Simulation summary

At the HSE06 level, ordered In₀.₂₅Ga₀.₅Al₀.₂₅As (Pmm2) shows a volume of 24.2 Å³ per atom.
According to HSE06, W₃Zn₂CdIn₆ (Fmmm) has a density of states within about 0.4 eV of the Fermi level of 0.098 states/eV per atom.
According to LDA, CaYGaSi (Amm2) has a density of states within about 0.2 eV of the Fermi level of 0.646 states/eV per atom.
At the rVV10 level, WSSe (C2/m) shows a volume of 19.9 Å³ per atom.
According to G0W0+BSE, Sc₂ZnSnO₆ (R3) has a refractive index at 589 nm with excitons of 2.113.
At the HSE06 level, CsMg₂Cd₂P₃ (R3̄m) shows a calculated smallest direct gap of 1.383 eV.
At the AM05 level, AuCd-type NbPt shows a density of states within about 0.4 eV of the Fermi level of 0.826 states/eV per atom.
According to r²SCAN, BaSr3Sn2Te6 (Cm) has a formation energy of -1.42 eV per atom.